Calculations on Ba16Mn7TiO32 in C2/m with r2SCAN+U yield a bulk elastic modulus of 108 GPa.
Calculations on CuPt-ordered InGaP2 in R3m with r2SCAN yield a bulk elastic modulus of 76 GPa.
With r2SCAN, we obtain for Li6ZnGa2 in R-3m a bulk elastic modulus of 35 GPa.
Calculations on Cr5Ga in Cmmm with r2SCAN yield a bulk elastic modulus of 111 GPa.